First-principles data

According to r2SCAN, rhombohedral Sc8PTe3Se3 (R-3m) has an average QTAIM charge of Sc of 1.48 e, an average QTAIM charge of P of -2.20 e, an average QTAIM charge of Te of -1.48 e and an average QTAIM charge of Se of -1.74 e.

At the r²SCAN+U+rVV10 level, monoclinic CoMn2O6 (C2/m) shows an effective mass of electrons of 1.20 mₑ.

At the r2SCAN level, rhombohedral Ag3Zn2Ga6 (R-3m) shows a 450 nm reflectance of 84 %, a 550 nm reflectance of 83 %, a 633 nm reflectance of 83 % and a 650 nm reflectance of 83 %.

According to HSE06, orthorhombic Ba5Ga6O14 (Cmc21) has a theoretical min. direct gap of 4.64 eV and a theoretical E_g (with SOC) of 4.56 eV.